DFT results

a-InGaO (In:Ga = 1:5), In atom (bonded to 6 O at 2.05 to 2.48 Å), defect-free, quenched sample 6; LAK on r2SCAN geometries (remark: such values missed their lab check, which had only other elements; a learned potential made the glass); ¹¹⁵In C_Q: -234 MHz
amorphous InGaZnO_x (In/Ga/Zn molar ratio 2/1/3), In atom (bonded to 6 O; 3.21 Å from the defect) at interstitial H (charge -1; as H on metal; nearest metals Zn at 1.6 Å, Zn at 1.7 Å, Zn at 2.8 Å, Zn at 2.8 Å and Ga at 3.0 Å); HSE06 on r2SCAN geometries (remark: such values missed their lab check, which had only other elements; a learned potential made the glass; usually not the lowest form at this charge); ¹¹⁵In C_Q: 156 MHz
amorphous InGaZnO_x (In/Ga/Zn molar ratio 3/2/1), In atom (bonded to 6 O at 2.11 to 2.36 Å), defect-free, quenched sample 5; r2SCAN with semicore states (remark: such values missed their lab check, which had only other elements; a learned potential made the glass); ¹¹⁵In C_Q: 145 MHz
a-InZnO (In:Zn = 2:1), In atom (bonded to 6 O; 2.93 Å from the defect) at an O vacancy holding two H (charge +2; as one H on metal and a hydroxyl; the missing O was bonded to 4 In; nearest metals In at 2.1 Å, In at 2.3 Å, In at 2.3 Å, In at 2.7 Å and Zn at 3.7 Å); LAK on r2SCAN geometries (remark: such values missed their lab check, which had only other elements; a learned potential made the glass); ¹¹⁵In C_Q: -205 MHz
a-InZnO (In:Zn = 1:2), In atom (bonded to 5 O at 2.12 to 2.34 Å), defect-free, quenched sample 7; r2SCAN with semicore states (remark: such values missed their lab check, which had only other elements; a learned potential made the glass); ¹¹⁵In C_Q: 260 MHz
amorphous In-Ga-Zn oxide (In:Ga:Zn = 3:1:2), In atom (bonded to 6 O; 3.69 Å from the defect) at an O vacancy holding one H (charge -1; as H on metal; the missing O was bonded to 1 In and 2 Zn; nearest metals Zn at 1.8 Å, In at 1.9 Å, Zn at 1.9 Å, In at 3.1 Å and Ga at 3.5 Å); HSE06 on r2SCAN geometries (remark: such values missed their lab check, which had only other elements; a learned potential made the glass; it may ionize in a larger cell; metals trap two of the electrons, and in HSE06 such forms are almost never as stable as charge +1); ¹¹⁵In C_Q: -268 MHz
amorphous InGaZnO_x (In/Ga/Zn molar ratio 2/3/1), In atom (bonded to 5 O; to 6 O without the defect; 2.26 Å from the defect) at an O vacancy (charge +2; the missing O was bonded to 2 In, 1 Ga and 1 Zn; nearest metals In at 2.3 Å, Zn at 2.3 Å, In at 2.9 Å, Ga at 2.9 Å and Ga at 3.4 Å); HSE06 on r2SCAN geometries (remark: such values missed their lab check, which had only other elements; a learned potential made the glass); ¹¹⁵In C_Q: -208 MHz
low-density amorphous InGaZnO4 (4.75 g/cm³), In atom (bonded to 5 O; 3.94 Å from the defect) at interstitial H (charge -1; as a hydroxyl; nearest metals In at 2.5 Å, Zn at 2.7 Å, Zn at 2.7 Å, In at 3.6 Å and Ga at 3.6 Å); r2SCAN (remark: such values missed their lab check, which had only other elements; a learned potential made the glass; metals trap two of the electrons, and in HSE06 such forms are almost never as stable as charge +1); ¹¹⁵In C_Q: 96 MHz; η (EFG): 0.67
amorphous In2O3, In atom (bonded to 6 O; 3.81 Å from the defect) at an O vacancy holding one H (charge +1; as H on metal; the missing O was bonded to 4 In; nearest metals In at 2.0 Å, In at 2.4 Å, In at 2.5 Å, In at 2.6 Å and In at 3.4 Å); r2SCAN (remark: such values missed their lab check, which had only other elements; a learned potential made the glass); ¹¹⁵In C_Q: 170 MHz; η (EFG): 0.49
amorphous InGaZnO_x (In/Ga/Zn molar ratio 1/3/2), In atom (bonded to 6 O at 2.07 to 2.34 Å), defect-free, quenched sample 6; LAK on r2SCAN geometries (remark: such values missed their lab check, which had only other elements; a learned potential made the glass); ¹¹⁵In C_Q: 176 MHz
amorphous In-Ga-Zn oxide (In:Ga:Zn = 1:2:1), In atom (bonded to 5 O; 2.73 Å from the defect) at an O vacancy holding two H (charge +2; as one H on metal and a hydroxyl; the missing O was bonded to 2 In, 1 Ga and 1 Zn; nearest metals Zn at 2.0 Å, In at 2.2 Å, In at 2.3 Å, Ga at 2.5 Å and In at 3.4 Å); LAK on r2SCAN geometries (remark: such values missed their lab check, which had only other elements; a learned potential made the glass); ¹¹⁵In C_Q: 91 MHz
amorphous In-Ga oxide (In:Ga = 1:2), In atom (with a share of the trapped electrons; neighbours O at 2.11, 2.22, 2.31 and 2.45 Å; nearest metal Ga at 2.69 Å; 3.39 Å from the defect) at interstitial H (charge -1; as a hydroxyl; nearest metals Ga at 2.4 Å, Ga at 2.5 Å, Ga at 2.7 Å, Ga at 2.8 Å and In at 3.2 Å); LAK on r2SCAN geometries (remark: such values missed their lab check, which had only other elements; a learned potential made the glass; it may ionize in a larger cell; metals trap two of the electrons, and in HSE06 such forms are almost never as stable as charge +1); ¹¹⁵In C_Q: -437 MHz; η (EFG): 0.15
a-InZnO (In:Zn = 5:1), In atom (neighbours O at 2.08, 2.23, 2.24, 2.28 and 2.38 Å; H at 1.76 Å; nearest metal In at 3.06 Å; 1.76 Å from the defect) at interstitial H (charge -1; as H on metal; nearest metals In at 1.8 Å, In at 1.9 Å, In at 2.1 Å, Zn at 3.1 Å and In at 3.4 Å); r2SCAN (remark: such values missed their lab check, which had only other elements; a learned potential made the glass; the structure isn't a minimum in HSE06; usually not the lowest form at this charge); ¹¹⁵In C_Q: -329 MHz; η (EFG): 0.27
a-InZnO (In:Zn = 1:1), In atom (bonded to 5 O at 2.03 to 2.54 Å), defect-free, quenched sample 5; LAK on r2SCAN geometries (remark: such values missed their lab check, which had only other elements; a learned potential made the glass); ¹¹⁵In C_Q: 357 MHz
amorphous InGaZnO_x (In/Ga/Zn molar ratio 2/1/2), In atom (bonded to 6 O; 2.22 Å from the defect) at an O vacancy holding one H (charge +1; as H on metal; the missing O was bonded to 3 In and 1 Zn; nearest metals In at 1.8 Å, Zn at 2.0 Å, In at 2.2 Å, Ga at 3.5 Å and Zn at 3.7 Å); LAK on r2SCAN geometries (remark: such values missed their lab check, which had only other elements; a learned potential made the glass; includes a lasting rearrangement of the glass); ¹¹⁵In C_Q: -150 MHz
amorphous InGaZnO_x (In/Ga/Zn molar ratio 1/4/1), In atom (bonded to 5 O; 2.52 Å from the defect) at interstitial H (charge +1; as a hydroxyl; nearest metals Ga at 2.3 Å, In at 2.5 Å, In at 2.5 Å, Ga at 2.6 Å and Ga at 2.8 Å); LAK on r2SCAN geometries (remark: such values missed their lab check, which had only other elements; a learned potential made the glass); ¹¹⁵In C_Q: 204 MHz
a-InGaO (In:Ga = 3:1), In atom (bonded to 5 O; 3.77 Å from the defect) at interstitial H (charge +1; as a hydroxyl; nearest metals In at 2.4 Å, In at 2.6 Å, Ga at 2.8 Å, In at 2.8 Å and In at 3.0 Å); HSE06 on r2SCAN geometries (remark: such values missed their lab check, which had only other elements; a learned potential made the glass; includes a lasting rearrangement of the glass); ¹¹⁵In C_Q: 232 MHz
amorphous InGaZnO_x (In/Ga/Zn molar ratio 3/1/1), In atom (with a share of the trapped electrons; neighbours O at 2.18, 2.19, 2.29 and 2.58 Å; nearest metal Zn at 2.72 Å; 2.22 Å from the defect) at an O vacancy holding one H (charge -1; as H on metal; the missing O was bonded to 2 In and 2 Zn; nearest metals Zn at 1.9 Å, In at 2.2 Å, In at 2.3 Å, Zn at 2.3 Å and Zn at 3.0 Å); LAK on r2SCAN geometries (remark: such values missed their lab check, which had only other elements; a learned potential made the glass; it may ionize in a larger cell; metals trap two of the electrons, and in HSE06 such forms are almost never as stable as charge +1; the sign means little, as η is near 1); ¹¹⁵In C_Q: -331 MHz; η (EFG): 0.87
amorphous In-Ga oxide (In:Ga = 1:1), In atom (bonded to 5 O and 1 H; to 6 O without the defect; 2.02 Å from the defect) at an O vacancy with one H 3.2 Å away (charge -1; as H on metal; the missing O was bonded to 3 In and 1 Ga; the metals nearest to the vacant site are Ga at 1.7 Å, In at 1.8 Å, In at 2.5 Å, Ga at 3.6 Å and Ga at 3.7 Å); HSE06 on r2SCAN geometries (remark: such values missed their lab check, which had only other elements; a learned potential made the glass; metals trap two of the electrons, and in HSE06 such forms are almost never as stable as charge +1); ¹¹⁵In C_Q: -271 MHz
a-InGaO (In:Ga = 2:1), In atom (bonded to 6 O; 3.81 Å from the defect) at an O vacancy (charge 0; the missing O was bonded to 2 In and 1 Ga; nearest metals Ga at 1.6 Å, In at 1.9 Å, In at 2.6 Å, Ga at 3.1 Å and In at 3.6 Å); r2SCAN (remark: such values missed their lab check, which had only other elements; a learned potential made the glass; the sign means little, as η is near 1); ¹¹⁵In C_Q: 243 MHz; η (EFG): 0.90
amorphous InGaZnO_x (In/Ga/Zn molar ratio 10/1/1), In atom (bonded to 6 O at 2.12 to 2.22 Å), defect-free, quenched sample 7; r2SCAN with semicore states (remark: such values missed their lab check, which had only other elements; a learned potential made the glass); ¹¹⁵In C_Q: 80 MHz
amorphous InGaZnO_x (In/Ga/Zn molar ratio 2/1/1), In atom (with a share of the trapped electrons; neighbours O at 2.17, 2.21, 2.25 and 2.44 Å; nearest metal Ga at 3.18 Å; 4.09 Å from the defect) at interstitial H (charge -1; as a hydroxyl; nearest metals Ga at 2.2 Å, Zn at 2.3 Å, In at 2.4 Å, In at 3.0 Å and In at 3.0 Å); r2SCAN (remark: such values missed their lab check, which had only other elements; a learned potential made the glass; it may ionize in a larger cell; metals trap two of the electrons, and in HSE06 such forms are almost never as stable as charge +1); ¹¹⁵In C_Q: -123 MHz; η (EFG): 0.41
amorphous In-Ga-Zn oxide (In:Ga:Zn = 1:3:6), In atom (neighbours O at 2.06, 2.07, 2.15, 2.17 and 2.62 Å; nearest metal Ga at 2.93 Å; 2.51 Å from the defect) at an O vacancy (charge +2; the missing O was bonded to 1 In, 1 Ga and 2 Zn; nearest metals Ga at 2.2 Å, Zn at 2.2 Å, Zn at 2.3 Å, In at 2.5 Å and Zn at 2.9 Å); HSE06 on r2SCAN geometries (remark: such values missed their lab check, which had only other elements; a learned potential made the glass); ¹¹⁵In C_Q: -330 MHz; η (EFG): 0.08
amorphous In-Zn oxide (In:Zn = 1:3), In atom (bonded to 5 O; 3.14 Å from the defect) at an O vacancy (charge +2; the missing O was bonded to 1 In and 3 Zn; nearest metals Zn at 2.3 Å, Zn at 2.3 Å, Zn at 2.5 Å, In at 2.5 Å and Zn at 3.1 Å); r2SCAN (remark: such values missed their lab check, which had only other elements; a learned potential made the glass; includes a lasting rearrangement of the glass); ¹¹⁵In C_Q: 210 MHz; η (EFG): 0.87
amorphous InGaZnO_x (In/Ga/Zn molar ratio 5/1/6), In atom (bonded to 5 O at 2.09 to 2.36 Å), defect-free, quenched sample 6; r2SCAN with semicore states (remark: such values missed their lab check, which had only other elements; a learned potential made the glass); ¹¹⁵In C_Q: -203 MHz